Calculated properties

Cr2TiSe4 (Cm) was studied in r²SCAN, where its volume per atom equals 20.3 Å^3/atom.
Ni6InPb (P4/mmm, no. 123) was studied in r²SCAN, where its volume per atom equals 13.0 Å^3/atom.
Within r²SCAN, Mg7Al22O40 (Cm) is found to have a volume per atom of 9.4 Å^3/atom.
GeAs4Te7 (P-3m1) was studied in r2SCAN+D4, where its volume per atom equals 28.0 Å^3/atom.